Computed values

compound	theory	vertical distance across the interface [Å]
interface between Zn(0001) and La2O3(0001)	r²SCAN+rVV10	2.53